Relaxed structures from a DFT study of the etch step *OH + *OH → *O + H2O(g) (H2O forming from OH and a neighbouring OH; once the site has reacted with 2 HCl) on bare α-Al2O3(1-102)

They can include metastable forms, forms that only their symmetry keeps from distorting, and reference structures, such as a clean host or a free molecule. Many lattices were held, and may come from another functional. Learned potentials proposed many of the starting structures, and made any amorphous part.

A slab (60 Al, 1 Cl, 1 H and 90 O atoms), relaxed in r2SCAN+rVV10 with the first 50 atoms held:
152
Lattice="10.7983 0 0 0.6738 11.2722 0 0 0 22.5" pbc="T T F"
O 1.942 0.214 6
O 6.597 0.615 6
O 8.556 2.468 6
O 2.412 2.869 6
O 4.371 4.723 6
O 9.026 5.123 6
O 10.985 6.977 6
O 4.841 7.378 6
O 6.8 9.231 6
O 0.657 9.632 6
Al 8.32 0.701 6.405
Al 1.066 1.7 6.405
Al 4.136 2.955 6.405
Al 7.68 3.955 6.405
Al 10.75 5.21 6.405
Al 3.495 6.209 6.405
Al 6.565 7.464 6.405
Al 10.109 8.464 6.405
Al 2.38 9.719 6.405
Al 5.924 10.718 6.405
O 10.227 0.906 6.92
O 4.373 1.151 6.92
O 6.042 3.16 6.92
O 10.987 3.405 6.92
O 1.858 5.415 6.92
O 6.802 5.66 6.92
O 8.472 7.669 6.92
O 2.617 7.914 6.92
O 4.287 9.924 6.92
O 9.231 10.169 6.92
Al 2.884 0.315 7.686
Al 6.163 1.457 7.686
Al 9.498 2.569 7.686
Al 1.979 3.712 7.686
Al 5.314 4.824 7.686
Al 8.592 5.966 7.686
Al 1.129 7.078 7.686
Al 4.408 8.221 7.686
Al 7.743 9.333 7.686
Al 11.021 10.475 7.686
O 7.975 1.323 8.135
O 1.775 1.754 8.135
O 3.791 3.577 8.135
O 8.389 4.008 8.135
O 10.404 5.831 8.135
O 4.204 6.263 8.135
O 6.22 8.086 8.135
O 10.818 8.517 8.135
O 2.035 10.34 8.135
O 6.633 10.772 8.135
O 5.484 1.726 9.413
O 10.091 2.15 9.411
O 1.305 3.977 9.411
O 5.905 4.403 9.414
O 7.915 6.232 9.409
O 1.726 6.659 9.412
O 3.733 8.49 9.41
O 8.341 8.915 9.41
O 10.345 10.744 9.411
O 4.153 11.172 9.412
Al 8.59 0.927 9.803
Al 1.105 2.061 9.801
Al 4.403 3.184 9.807
Al 7.717 4.308 9.802
Al 11.028 5.431 9.803
Al 3.535 6.558 9.805
Al 6.838 7.686 9.803
Al 10.152 8.813 9.804
Al 2.654 9.946 9.801
Al 5.965 11.07 9.804
O 7.094 0.097 10.495
O 1.236 0.35 10.498
O 2.908 2.354 10.508
O 7.846 2.599 10.496
O 9.524 4.603 10.491
O 3.658 4.851 10.508
O 5.34 6.854 10.493
O 10.28 7.105 10.493
O 1.157 9.115 10.492
O 6.094 9.361 10.494
Al 3.037 0.645 11.188
Al 6.344 1.776 11.186
Al 9.646 2.897 11.183
Al 2.174 4.02 11.222
Al 5.468 5.143 11.193
Al 8.784 6.272 11.185
Al 1.284 7.404 11.188
Al 4.597 8.527 11.181
Al 7.904 9.657 11.179
Al 11.208 10.786 11.181
O 4.849 0.542 11.578
O 9.461 0.972 11.584
O 0.658 2.802 11.566
O 5.255 3.223 11.589
O 7.278 5.047 11.575
O 1.09 5.474 11.583
O 3.097 7.31 11.573
O 7.705 7.731 11.573
O 9.712 9.562 11.576
O 3.516 9.99 11.576
O 9.399 5.869 12.847
O 0.62 7.716 12.845
O 5.216 8.133 12.847
O 7.24 9.954 12.848
O 2.366 0.958 12.867
O 6.967 1.371 12.852
O 8.991 3.185 12.859
O 2.737 3.593 12.937
O 4.788 5.443 12.852
O 1.033 10.396 12.85
Al 5.48 0.122 13.284
Al 8.785 1.245 13.31
Al 1.258 2.431 13.269
Al 4.543 3.509 13.328
Al 7.875 4.629 13.3
Al 0.417 5.729 13.313
Al 3.691 6.882 13.297
Al 7.026 8.001 13.298
Al 10.308 9.135 13.302
Al 2.825 10.222 13.285
O 4.646 10.547 14.041
O 10.61 1.552 14.104
O 4.707 1.782 14.07
O 6.387 3.793 14.061
O 0.537 4.007 14.083
O 2.197 6.085 14.051
O 7.145 6.299 14.056
O 8.812 8.312 14.064
O 2.971 8.555 14.069
O 9.587 10.811 14.068
Al 3.149 0.89 14.526
Al 6.623 2.003 14.578
Al 9.69 3.263 14.602
Al 5.516 5.494 14.582
Al 9.045 6.501 14.574
Al 1.324 7.745 14.586
Al 4.869 8.739 14.578
Al 7.946 10.007 14.582
Al 0.689 11.005 14.576
Al 2.403 4.415 14.885
O 6.391 0.227 14.976
O 8.352 2.076 14.986
O 4.181 4.323 14.983
O 8.801 4.739 14.982
O 10.761 6.595 14.952
O 4.634 6.981 14.977
O 6.59 8.846 14.981
O 11.256 9.244 14.982
O 2.424 11.094 14.993
O 2.274 2.401 15.104
H 1.732 2.281 15.896
Cl 1.669 4.638 16.933

A slab (60 Al, 1 Cl, 1 H and 90 O atoms), relaxed in r2SCAN+rVV10 with the first 50 atoms held:
152
Lattice="10.7983 0 0 0.6738 11.2722 0 0 0 22.5" pbc="T T F"
O 1.942 0.214 6
O 6.597 0.615 6
O 8.556 2.468 6
O 2.412 2.869 6
O 4.371 4.723 6
O 9.026 5.123 6
O 10.985 6.977 6
O 4.841 7.378 6
O 6.8 9.231 6
O 0.657 9.632 6
Al 8.32 0.701 6.405
Al 1.066 1.7 6.405
Al 4.136 2.955 6.405
Al 7.68 3.955 6.405
Al 10.75 5.21 6.405
Al 3.495 6.209 6.405
Al 6.565 7.464 6.405
Al 10.109 8.464 6.405
Al 2.38 9.719 6.405
Al 5.924 10.718 6.405
O 10.227 0.906 6.92
O 4.373 1.151 6.92
O 6.042 3.16 6.92
O 10.987 3.405 6.92
O 1.858 5.415 6.92
O 6.802 5.66 6.92
O 8.472 7.669 6.92
O 2.617 7.914 6.92
O 4.287 9.924 6.92
O 9.231 10.169 6.92
Al 2.884 0.315 7.686
Al 6.163 1.457 7.686
Al 9.498 2.569 7.686
Al 1.979 3.712 7.686
Al 5.314 4.824 7.686
Al 8.592 5.966 7.686
Al 1.129 7.078 7.686
Al 4.408 8.221 7.686
Al 7.743 9.333 7.686
Al 11.021 10.475 7.686
O 7.975 1.323 8.135
O 1.775 1.754 8.135
O 3.791 3.577 8.135
O 8.389 4.008 8.135
O 10.404 5.831 8.135
O 4.204 6.263 8.135
O 6.22 8.086 8.135
O 10.818 8.517 8.135
O 2.035 10.34 8.135
O 6.633 10.772 8.135
O 5.485 1.724 9.412
O 10.089 2.152 9.406
O 1.305 3.981 9.408
O 5.908 4.405 9.414
O 7.914 6.231 9.412
O 1.726 6.659 9.413
O 3.733 8.49 9.412
O 8.339 8.914 9.411
O 10.345 10.742 9.411
O 4.152 11.171 9.413
Al 8.595 0.929 9.805
Al 1.096 2.054 9.795
Al 4.411 3.182 9.804
Al 7.721 4.307 9.805
Al 11.02 5.434 9.803
Al 3.537 6.56 9.806
Al 6.841 7.688 9.804
Al 10.15 8.812 9.805
Al 2.65 9.946 9.803
Al 5.965 11.071 9.803
O 7.093 0.096 10.495
O 1.233 0.349 10.499
O 2.909 2.354 10.499
O 7.845 2.598 10.493
O 9.524 4.603 10.494
O 3.664 4.851 10.505
O 5.342 6.856 10.496
O 10.278 7.103 10.498
O 1.155 9.114 10.495
O 6.094 9.363 10.494
Al 3.036 0.646 11.186
Al 6.354 1.768 11.188
Al 9.634 2.899 11.199
Al 2.171 4.019 11.184
Al 5.482 5.148 11.191
Al 8.776 6.267 11.196
Al 1.283 7.404 11.188
Al 4.598 8.533 11.181
Al 7.903 9.659 11.183
Al 11.201 10.788 11.188
O 0.658 2.807 11.549
O 4.845 0.543 11.579
O 9.458 0.973 11.578
O 5.269 3.221 11.581
O 7.288 5.04 11.589
O 1.094 5.472 11.584
O 3.097 7.312 11.576
O 7.703 7.731 11.577
O 9.71 9.561 11.576
O 3.514 9.993 11.58
O 2.356 0.968 12.866
O 6.958 1.374 12.858
O 9.011 3.172 12.876
O 2.77 3.579 12.89
O 4.791 5.44 12.853
O 9.401 5.872 12.858
O 0.612 7.71 12.85
O 5.213 8.134 12.851
O 7.236 9.951 12.851
O 1.029 10.388 12.855
Al 1.192 2.39 13.236
Al 5.473 0.119 13.286
Al 8.806 1.306 13.33
Al 4.605 3.492 13.306
Al 7.927 4.582 13.332
Al 0.395 5.734 13.305
Al 3.706 6.9 13.294
Al 7.032 7.997 13.307
Al 10.302 9.15 13.305
Al 2.821 10.231 13.294
O 2.207 6.081 14.047
O 4.634 10.556 14.044
O 10.6 1.526 14.072
O 4.695 1.79 14.076
O 6.377 3.793 14.078
O 0.595 4.028 14.076
O 7.148 6.298 14.066
O 8.818 8.309 14.072
O 2.967 8.555 14.072
O 9.58 10.82 14.072
Al 3.125 0.918 14.54
Al 2.431 4.33 14.547
Al 6.617 1.985 14.59
Al 5.523 5.5 14.577
Al 9.046 6.498 14.59
Al 1.319 7.757 14.574
Al 4.874 8.751 14.582
Al 7.948 10.017 14.582
Al 0.676 11.014 14.592
Al 9.74 3.225 14.932
O 6.367 0.218 14.979
O 8.321 2.069 14.997
O 4.142 4.337 14.981
O 8.806 4.745 14.996
O 10.78 6.58 14.976
O 4.636 6.985 14.98
O 6.593 8.847 14.984
O 11.253 9.246 14.987
O 2.417 11.106 14.992
O 2.26 2.453 15.115
H 1.563 2.349 15.816
Cl 10.725 2.904 16.904

A slab (60 Al, 2 Cl, 2 H and 90 O atoms), relaxed in r2SCAN+rVV10 with the first 50 atoms held:
154
Lattice="10.7983 0 0 0.6738 11.2722 0 0 0 22.5" pbc="T T F"
O 1.942 0.214 6
O 6.597 0.615 6
O 8.556 2.468 6
O 2.412 2.869 6
O 4.371 4.723 6
O 9.026 5.123 6
O 10.985 6.977 6
O 4.841 7.378 6
O 6.8 9.231 6
O 0.657 9.632 6
Al 8.32 0.701 6.405
Al 1.066 1.7 6.405
Al 4.136 2.955 6.405
Al 7.68 3.955 6.405
Al 10.75 5.21 6.405
Al 3.495 6.209 6.405
Al 6.565 7.464 6.405
Al 10.109 8.464 6.405
Al 2.38 9.719 6.405
Al 5.924 10.718 6.405
O 10.227 0.906 6.92
O 4.373 1.151 6.92
O 6.042 3.16 6.92
O 10.987 3.405 6.92
O 1.858 5.415 6.92
O 6.802 5.66 6.92
O 8.472 7.669 6.92
O 2.617 7.914 6.92
O 4.287 9.924 6.92
O 9.231 10.169 6.92
Al 2.884 0.315 7.686
Al 6.163 1.457 7.686
Al 9.498 2.569 7.686
Al 1.979 3.712 7.686
Al 5.314 4.824 7.686
Al 8.592 5.966 7.686
Al 1.129 7.078 7.686
Al 4.408 8.221 7.686
Al 7.743 9.333 7.686
Al 11.021 10.475 7.686
O 7.975 1.323 8.135
O 1.775 1.754 8.135
O 3.791 3.577 8.135
O 8.389 4.008 8.135
O 10.404 5.831 8.135
O 4.204 6.263 8.135
O 6.22 8.086 8.135
O 10.818 8.517 8.135
O 2.035 10.34 8.135
O 6.633 10.772 8.135
O 5.484 1.724 9.413
O 10.09 2.151 9.407
O 1.304 3.981 9.409
O 5.908 4.406 9.413
O 7.915 6.232 9.413
O 1.723 6.66 9.414
O 3.734 8.486 9.406
O 8.341 8.914 9.413
O 10.348 10.742 9.413
O 4.152 11.176 9.408
Al 8.593 0.926 9.806
Al 1.095 2.057 9.794
Al 4.412 3.186 9.804
Al 7.721 4.31 9.806
Al 11.017 5.438 9.806
Al 3.535 6.562 9.807
Al 6.842 7.689 9.804
Al 10.151 8.812 9.805
Al 2.657 9.939 9.793
Al 5.963 11.069 9.802
O 7.091 0.093 10.498
O 1.238 0.352 10.505
O 2.908 2.355 10.508
O 7.846 2.597 10.493
O 9.523 4.605 10.494
O 3.663 4.851 10.503
O 5.342 6.854 10.492
O 10.276 7.105 10.501
O 1.159 9.117 10.5
O 6.093 9.362 10.491
Al 3.031 0.65 11.183
Al 6.352 1.768 11.186
Al 9.635 2.903 11.194
Al 2.17 4.025 11.185
Al 5.481 5.153 11.194
Al 8.768 6.275 11.202
Al 1.288 7.402 11.192
Al 4.611 8.517 11.189
Al 7.897 9.65 11.191
Al 11.207 10.786 11.192
O 3.526 9.993 11.543
O 4.834 0.544 11.582
O 9.463 0.971 11.579
O 0.657 2.806 11.55
O 5.269 3.223 11.575
O 7.288 5.039 11.588
O 1.091 5.473 11.587
O 3.095 7.316 11.575
O 7.691 7.735 11.586
O 9.714 9.563 11.581
O 6.96 1.375 12.85
O 2.323 0.932 12.907
O 9.018 3.174 12.876
O 2.766 3.567 12.889
O 4.79 5.438 12.853
O 9.399 5.872 12.859
O 0.605 7.71 12.852
O 5.177 8.147 12.867
O 7.223 9.951 12.851
O 1.063 10.393 12.868
Al 1.186 2.402 13.238
Al 2.873 10.176 13.218
Al 5.461 0.1 13.285
Al 8.793 1.32 13.314
Al 4.61 3.512 13.296
Al 7.928 4.589 13.331
Al 0.393 5.74 13.31
Al 3.743 6.958 13.32
Al 6.951 8.009 13.328
Al 10.28 9.116 13.298
O 2.211 6.092 14.047
O 4.58 10.589 14.045
O 10.61 1.511 14.072
O 4.71 1.807 14.056
O 6.384 3.793 14.075
O 0.597 4.027 14.083
O 7.143 6.298 14.066
O 8.812 8.313 14.076
O 2.93 8.568 14.075
O 9.569 10.82 14.052
Al 3.178 0.958 14.521
Al 2.438 4.347 14.541
Al 11.387 11.008 14.55
Al 6.616 1.984 14.58
Al 5.524 5.493 14.58
Al 9.03 6.508 14.588
Al 1.318 7.755 14.584
Al 7.932 10.004 14.586
Al 9.733 3.233 14.942
Al 4.822 8.773 14.935
O 6.357 0.218 14.965
O 8.324 2.063 14.989
O 4.145 4.321 14.975
O 8.805 4.749 14.997
O 10.771 6.588 14.974
O 4.636 6.957 14.989
O 6.599 8.842 14.989
O 11.252 9.261 14.994
O 2.265 2.441 15.113
O 2.362 11.15 15.139
H 1.574 2.351 15.825
H 2.657 10.503 15.837
Cl 10.732 2.888 16.898
Cl 4.027 9.453 16.896

A slab (60 Al, 2 Cl, 2 H and 90 O atoms), relaxed in r2SCAN+rVV10 with the first 50 atoms held:
154
Lattice="10.7983 0 0 0.6738 11.2722 0 0 0 22.5" pbc="T T F"
O 1.942 0.214 6
O 6.597 0.615 6
O 8.556 2.468 6
O 2.412 2.869 6
O 4.371 4.723 6
O 9.026 5.123 6
O 10.985 6.977 6
O 4.841 7.378 6
O 6.8 9.231 6
O 0.657 9.632 6
Al 8.32 0.701 6.405
Al 1.066 1.7 6.405
Al 4.136 2.955 6.405
Al 7.68 3.955 6.405
Al 10.75 5.21 6.405
Al 3.495 6.209 6.405
Al 6.565 7.464 6.405
Al 10.109 8.464 6.405
Al 2.38 9.719 6.405
Al 5.924 10.718 6.405
O 10.227 0.906 6.92
O 4.373 1.151 6.92
O 6.042 3.16 6.92
O 10.987 3.405 6.92
O 1.858 5.415 6.92
O 6.802 5.66 6.92
O 8.472 7.669 6.92
O 2.617 7.914 6.92
O 4.287 9.924 6.92
O 9.231 10.169 6.92
Al 2.884 0.315 7.686
Al 6.163 1.457 7.686
Al 9.498 2.569 7.686
Al 1.979 3.712 7.686
Al 5.314 4.824 7.686
Al 8.592 5.966 7.686
Al 1.129 7.078 7.686
Al 4.408 8.221 7.686
Al 7.743 9.333 7.686
Al 11.021 10.475 7.686
O 7.975 1.323 8.135
O 1.775 1.754 8.135
O 3.791 3.577 8.135
O 8.389 4.008 8.135
O 10.404 5.831 8.135
O 4.204 6.263 8.135
O 6.22 8.086 8.135
O 10.818 8.517 8.135
O 2.035 10.34 8.135
O 6.633 10.772 8.135
O 5.486 1.721 9.406
O 10.091 2.152 9.407
O 1.308 3.981 9.409
O 5.908 4.409 9.409
O 7.914 6.231 9.413
O 1.727 6.659 9.414
O 3.732 8.49 9.415
O 8.34 8.915 9.409
O 10.346 10.743 9.411
O 4.148 11.171 9.415
Al 8.596 0.929 9.805
Al 1.096 2.054 9.794
Al 4.417 3.175 9.795
Al 7.719 4.305 9.803
Al 11.019 5.431 9.804
Al 3.537 6.562 9.805
Al 6.842 7.693 9.805
Al 10.151 8.814 9.806
Al 2.647 9.95 9.805
Al 5.962 11.075 9.805
O 7.095 0.095 10.491
O 1.232 0.352 10.504
O 2.913 2.357 10.506
O 7.844 2.598 10.488
O 9.522 4.6 10.496
O 3.669 4.853 10.51
O 5.34 6.856 10.504
O 10.28 7.101 10.497
O 1.156 9.115 10.495
O 6.092 9.363 10.493
Al 3.039 0.644 11.195
Al 6.368 1.753 11.198
Al 9.627 2.89 11.204
Al 2.177 4.017 11.187
Al 5.476 5.151 11.188
Al 8.773 6.267 11.192
Al 1.285 7.407 11.183
Al 4.597 8.539 11.183
Al 7.903 9.665 11.185
Al 11.195 10.795 11.194
O 0.66 2.809 11.547
O 5.281 3.22 11.549
O 4.844 0.548 11.579
O 9.448 0.977 11.585
O 7.277 5.041 11.591
O 1.101 5.47 11.583
O 3.097 7.309 11.58
O 7.705 7.734 11.57
O 9.711 9.56 11.575
O 3.51 9.994 11.586
O 9.402 5.872 12.847
O 2.345 0.971 12.871
O 6.929 1.389 12.876
O 8.997 3.169 12.875
O 2.804 3.585 12.908
O 4.76 5.403 12.889
O 0.62 7.704 12.851
O 5.211 8.124 12.85
O 7.236 9.953 12.85
O 1.028 10.388 12.857
Al 1.16 2.36 13.224
Al 4.654 3.438 13.237
Al 5.51 0.18 13.313
Al 7.92 4.564 13.327
Al 0.384 5.744 13.286
Al 3.702 6.906 13.299
Al 7.041 8.023 13.292
Al 10.304 9.155 13.305
Al 2.821 10.233 13.305
Al 8.724 1.321 13.354
O 0.58 4.022 14.044
O 7.17 6.32 14.037
O 4.635 10.562 14.05
O 10.586 1.532 14.084
O 4.659 1.802 14.071
O 6.331 3.836 14.086
O 2.221 6.064 14.06
O 8.827 8.309 14.065
O 2.97 8.548 14.082
O 9.575 10.82 14.075
Al 2.353 4.311 14.521
Al 5.599 5.544 14.538
Al 3.121 0.917 14.554
Al 9.047 6.498 14.577
Al 1.315 7.757 14.581
Al 4.884 8.759 14.582
Al 7.949 10.012 14.586
Al 0.66 11.022 14.591
Al 6.56 2.009 14.949
Al 9.722 3.218 14.943
O 6.368 0.193 14.989
O 8.323 2.07 15.013
O 8.795 4.747 14.983
O 10.784 6.569 14.966
O 4.65 6.97 14.974
O 6.601 8.831 14.979
O 11.252 9.245 14.985
O 2.405 11.114 14.993
O 2.265 2.475 15.139
O 4.091 4.369 15.115
H 1.564 2.375 15.841
H 4.393 3.74 15.828
Cl 5.699 2.644 16.902
Cl 10.749 2.974 16.901

A slab (60 Al, 2 Cl, 2 H and 90 O atoms), relaxed in r2SCAN+rVV10 with the first 50 atoms held:
154
Lattice="10.7983 0 0 0.6738 11.2722 0 0 0 22.5" pbc="T T F"
O 1.942 0.214 6
O 6.597 0.615 6
O 8.556 2.468 6
O 2.412 2.869 6
O 4.371 4.723 6
O 9.026 5.123 6
O 10.985 6.977 6
O 4.841 7.378 6
O 6.8 9.231 6
O 0.657 9.632 6
Al 8.32 0.701 6.405
Al 1.066 1.7 6.405
Al 4.136 2.955 6.405
Al 7.68 3.955 6.405
Al 10.75 5.21 6.405
Al 3.495 6.209 6.405
Al 6.565 7.464 6.405
Al 10.109 8.464 6.405
Al 2.38 9.719 6.405
Al 5.924 10.718 6.405
O 10.227 0.906 6.92
O 4.373 1.151 6.92
O 6.042 3.16 6.92
O 10.987 3.405 6.92
O 1.858 5.415 6.92
O 6.802 5.66 6.92
O 8.472 7.669 6.92
O 2.617 7.914 6.92
O 4.287 9.924 6.92
O 9.231 10.169 6.92
Al 2.884 0.315 7.686
Al 6.163 1.457 7.686
Al 9.498 2.569 7.686
Al 1.979 3.712 7.686
Al 5.314 4.824 7.686
Al 8.592 5.966 7.686
Al 1.129 7.078 7.686
Al 4.408 8.221 7.686
Al 7.743 9.333 7.686
Al 11.021 10.475 7.686
O 7.975 1.323 8.135
O 1.775 1.754 8.135
O 3.791 3.577 8.135
O 8.389 4.008 8.135
O 10.404 5.831 8.135
O 4.204 6.263 8.135
O 6.22 8.086 8.135
O 10.818 8.517 8.135
O 2.035 10.34 8.135
O 6.633 10.772 8.135
O 5.483 1.726 9.411
O 10.095 2.152 9.408
O 1.306 3.977 9.412
O 5.908 4.407 9.411
O 7.915 6.231 9.411
O 1.725 6.66 9.413
O 3.731 8.488 9.411
O 8.34 8.914 9.409
O 10.348 10.744 9.412
O 4.147 11.173 9.411
Al 8.595 0.931 9.806
Al 1.102 2.052 9.801
Al 4.408 3.183 9.806
Al 7.721 4.305 9.805
Al 11.021 5.433 9.803
Al 3.535 6.557 9.804
Al 6.841 7.687 9.801
Al 10.15 8.814 9.802
Al 2.657 9.953 9.8
Al 5.955 11.074 9.801
O 7.09 0.097 10.491
O 1.241 0.351 10.517
O 2.91 2.348 10.514
O 7.848 2.598 10.488
O 9.528 4.603 10.493
O 3.659 4.851 10.504
O 5.339 6.856 10.495
O 10.277 7.105 10.496
O 1.158 9.119 10.497
O 6.091 9.362 10.487
Al 3.031 0.653 11.225
Al 6.353 1.772 11.182
Al 9.649 2.9 11.2
Al 2.165 4.015 11.194
Al 5.481 5.147 11.19
Al 8.773 6.266 11.191
Al 1.283 7.405 11.182
Al 4.599 8.528 11.174
Al 7.894 9.661 11.177
Al 11.204 10.789 11.188
O 4.839 0.543 11.578
O 9.458 0.972 11.575
O 0.671 2.791 11.57
O 5.269 3.227 11.573
O 7.287 5.041 11.584
O 1.091 5.474 11.582
O 3.093 7.317 11.578
O 7.699 7.73 11.572
O 9.708 9.561 11.571
O 3.523 9.992 11.566
O 6.96 1.385 12.842
O 4.789 5.446 12.849
O 0.607 7.715 12.843
O 7.217 9.946 12.839
O 9.011 3.18 12.869
O 2.775 3.575 12.883
O 9.395 5.879 12.855
O 5.198 8.139 12.852
O 1.045 10.393 12.864
O 2.365 0.902 12.969
Al 5.457 0.126 13.284
Al 8.78 1.332 13.308
Al 1.234 2.36 13.277
Al 4.605 3.494 13.301
Al 7.921 4.584 13.329
Al 0.384 5.729 13.301
Al 3.707 6.906 13.294
Al 7.019 7.994 13.297
Al 10.279 9.118 13.281
Al 2.864 10.265 13.256
O 4.729 1.805 14.045
O 2.202 6.095 14.04
O 9.554 10.815 14.036
O 10.591 1.511 14.063
O 6.377 3.804 14.077
O 0.583 4.038 14.069
O 7.141 6.301 14.062
O 8.81 8.307 14.061
O 2.947 8.595 14.098
O 4.599 10.546 14.067
Al 2.423 4.337 14.535
Al 11.344 11.013 14.531
Al 6.604 1.986 14.593
Al 5.517 5.499 14.578
Al 9.034 6.498 14.589
Al 1.308 7.759 14.563
Al 4.878 8.754 14.597
Al 7.927 10.01 14.569
Al 3.291 0.945 14.826
O 6.374 0.213 14.943
Al 9.737 3.231 14.931
O 8.317 2.069 14.983
O 4.133 4.34 14.971
O 8.801 4.748 14.992
O 10.77 6.591 14.968
O 4.623 6.989 14.976
O 6.595 8.834 14.977
O 11.234 9.255 14.988
O 2.209 2.467 15.055
O 2.305 11.113 15.113
H 1.576 2.395 15.82
H 2.481 10.596 15.912
Cl 3.821 0.612 16.917
Cl 10.717 2.887 16.894

A slab (60 Al, 2 Cl, 2 H and 90 O atoms), relaxed in r2SCAN+rVV10 with the first 50 atoms held:
154
Lattice="10.7983 0 0 0.6738 11.2722 0 0 0 25" pbc="T T F"
O 1.942 0.214 6
O 6.597 0.615 6
O 8.556 2.468 6
O 2.412 2.869 6
O 4.371 4.723 6
O 9.026 5.123 6
O 10.985 6.977 6
O 4.841 7.378 6
O 6.8 9.231 6
O 0.657 9.632 6
Al 8.32 0.701 6.405
Al 1.066 1.7 6.405
Al 4.136 2.955 6.405
Al 7.68 3.955 6.405
Al 10.75 5.21 6.405
Al 3.495 6.209 6.405
Al 6.565 7.464 6.405
Al 10.109 8.464 6.405
Al 2.38 9.719 6.405
Al 5.924 10.718 6.405
O 10.227 0.906 6.92
O 4.373 1.151 6.92
O 6.042 3.16 6.92
O 10.987 3.405 6.92
O 1.858 5.415 6.92
O 6.802 5.66 6.92
O 8.472 7.669 6.92
O 2.617 7.914 6.92
O 4.287 9.924 6.92
O 9.231 10.169 6.92
Al 2.884 0.315 7.686
Al 6.163 1.457 7.686
Al 9.498 2.569 7.686
Al 1.979 3.712 7.686
Al 5.314 4.824 7.686
Al 8.592 5.966 7.686
Al 1.129 7.078 7.686
Al 4.408 8.221 7.686
Al 7.743 9.333 7.686
Al 11.021 10.475 7.686
O 7.975 1.323 8.135
O 1.775 1.754 8.135
O 3.791 3.577 8.135
O 8.389 4.008 8.135
O 10.404 5.831 8.135
O 4.204 6.263 8.135
O 6.22 8.086 8.135
O 10.818 8.517 8.135
O 2.035 10.34 8.135
O 6.633 10.772 8.135
O 5.484 1.725 9.414
O 10.094 2.15 9.408
O 1.302 3.979 9.414
O 5.912 4.413 9.407
O 7.917 6.237 9.413
O 1.716 6.661 9.415
O 3.728 8.48 9.402
O 8.342 8.916 9.417
O 10.349 10.736 9.418
O 4.153 11.175 9.402
Al 8.598 0.925 9.809
Al 1.096 2.06 9.802
Al 4.41 3.193 9.805
Al 7.726 4.312 9.807
Al 11.016 5.437 9.807
Al 3.525 6.557 9.804
Al 6.846 7.692 9.803
Al 10.152 8.817 9.807
Al 2.652 9.933 9.786
Al 5.966 11.068 9.801
O 7.09 0.091 10.498
O 1.238 0.343 10.504
O 2.909 2.352 10.503
O 7.852 2.598 10.483
O 9.525 4.607 10.493
O 3.66 4.854 10.499
O 5.341 6.86 10.489
O 10.271 7.112 10.504
O 1.159 9.119 10.52
O 6.091 9.362 10.488
Al 3.027 0.652 11.16
Al 6.36 1.78 11.174
Al 9.65 2.906 11.196
Al 2.162 4.023 11.2
Al 5.487 5.162 11.183
Al 8.765 6.28 11.209
Al 1.276 7.392 11.203
Al 4.614 8.501 11.179
Al 7.893 9.649 11.198
Al 11.21 10.787 11.215
O 3.542 9.982 11.513
O 4.827 0.541 11.582
O 9.465 0.966 11.577
O 0.667 2.794 11.578
O 5.279 3.238 11.559
O 7.29 5.05 11.584
O 1.08 5.475 11.591
O 3.087 7.314 11.581
O 7.682 7.742 11.597
O 9.714 9.565 11.601
O 6.978 1.371 12.831
O 2.302 0.884 12.894
O 9.003 3.178 12.855
O 2.785 3.602 12.865
O 4.803 5.461 12.85
O 9.392 5.88 12.867
O 0.599 7.709 12.861
O 5.148 8.168 12.873
O 7.195 9.951 12.857
O 1.077 10.409 12.925
Al 2.885 10.156 13.143
Al 5.481 0.127 13.268
Al 8.799 1.345 13.306
Al 1.184 2.384 13.32
Al 4.614 3.572 13.267
Al 7.939 4.589 13.328
Al 0.393 5.716 13.334
Al 3.723 6.944 13.329
Al 6.915 8.018 13.345
Al 10.253 9.086 13.316
O 4.788 1.853 13.965
O 10.569 1.484 14.069
O 6.395 3.819 14.061
O 0.566 4.023 14.1
O 2.202 6.07 14.075
O 7.13 6.319 14.088
O 8.773 8.319 14.102
O 2.911 8.595 14.086
O 4.463 10.658 14.135
O 9.52 10.811 14.061
Al 3.268 1.126 14.408
Al 6.626 2.016 14.553
Al 2.427 4.245 14.594
Al 5.522 5.506 14.595
Al 9.012 6.507 14.597
Al 1.307 7.738 14.595
Al 7.89 10.012 14.599
Al 11.266 10.997 14.597
O 6.328 0.243 14.954
O 8.318 2.071 14.985
O 2.236 2.391 14.982
Al 9.738 3.239 15.007
O 4.159 4.318 14.973
O 8.793 4.75 15.001
O 10.749 6.592 14.983
O 4.614 6.968 14.998
Al 4.752 8.787 14.971
O 6.534 8.878 15.002
O 11.228 9.242 14.994
O 1.18 0.104 15.795
H 1.196 1.034 16.147
H 2.35 10.712 16.363
Cl 3.869 9.468 16.918
Cl 10.646 2.861 16.964
